First-principles data

| crystal | symmetry | functional | remark | ΔH_f [eV per atom] | observed |
|---|---|---|---|---|---|
| corundum-type gallium(III) oxide | - | rSCAN | doubtful: it includes the strain energy of another functional's geometry | -2.09 | Ga2O3 (C2/m): formation enthalpy -256 kcal/mol |
| triclinic BCsO8P2Zn | P-1 | MACE-MPA-0 (machine-learned potential) | - | -2.41 | - |